Simulation summary

- monoclinic HfO2, at 3 GPa: GLLB-SC electron effective mass 1.30 mₑ
- triclinic Br2Cr (space group P-1): PBE+D3(BJ) (remark: doubtful: the k-points may have missed a band edge, or a crossing of bands) electron effective mass 1.51 mₑ
- CsCl-type CsH, +1.5% shear strain between [110] and [001]: LDA electron effective mass 0.33 mₑ
- AlB7N8 (space group Fmm2), at 0.5 GPa: PBE+D3(BJ) electron effective mass 0.90 mₑ
- tetragonal CuIn2LiSe4 (space group I-4), -1.5% biaxial strain in the (001) plane, other dimensions held: MS2 electron effective mass 0.12 mₑ
- rhombohedral CdO3Zr (space group R3c): r²SCAN electron effective mass 0.42 mₑ
- monoclinic AuCl4Ga (space group C2/m): PBE+D3(BJ) electron effective mass 0.44 mₑ
- monoclinic Al4GaInN6 (space group Cm), -3% biaxial strain in the (010) plane: PBE electron effective mass 0.26 mₑ